DFT results

ordered Al0.75In0.25As (P-43m), pressure: 1.5 GPa
functional: r2SCAN0
computed smallest direct gap: 3.012 eV

ScGa2N3 (Immm), constrained to the ScIn2N3 lattice
functional: r2SCANh
computed smallest direct gap: 1.384 eV

ordered Hf0.5Ti0.5Se2 (P2/m), biaxially strained by +1% in the (100) plane
functional: HSE06+D3(BJ)
computed smallest direct gap: 0.408 eV
energy relative to the unstrained cell: 2.146 meV/atom
mean in-plane stress, positive in tension: 1.539 GPa

Ag2NaTa3O9 (P-3m1)
functional: HSE06
computed smallest direct gap: 3.784 eV